First-principles data

ScNi<sub>4</sub>Ga (F-43m), Mn incorporated on the Ni sublattice (Mn<sub>Ni</sub>), 1/16 substitution; r2SCAN+rVV10; density of states within about 0.4 eV of the Fermi level 0.687 states/eV per atom; spin polarisation near the Fermi level 0.30 %; net spin moment of the cell 4.025 μB; largest spin moment on one atom 3.263 μB
Sn<sub>2</sub>Si<sub>7</sub>C (R3m), O incorporated on the C sublattice (O<sub>C</sub>), 1/4 substitution; r2SCAN+SOC; density of states within about 0.4 eV of the Fermi level 0.101 states/eV per atom
LiOsF<sub>6</sub> (R-3), (10-10) surface plane, 4.6 Å thick film; PBEsol; electron affinity 6.83 eV
TiNbC (R3m), (11-20) surface, 6.2 Å film; r²SCAN; work function 3.18 eV
SrCa<sub>5</sub>Ag<sub>6</sub> (P2/m); PBEsol; density of states within about 0.4 eV of the Fermi level 0.672 states/eV per atom
Sc<sub>2</sub>Pd<sub>2</sub>Sn (P4/mbm), (100) surface plane, 15.0 Å thick film; MS1; density of states within about 0.2 eV of the Fermi level 0.484 states/eV per atom
CuAu-type NbIr, Re incorporated on the Ir sublattice (Re<sub>Ir</sub>), 1/16 substitution; PBEsol; substitution energy 1.60 eV
RuIr<sub>2</sub>Si<sub>2</sub> (P-3m1), (0001) surface plane, 10.2 Å thick film; r2SCAN+SOC; work function 4.86 eV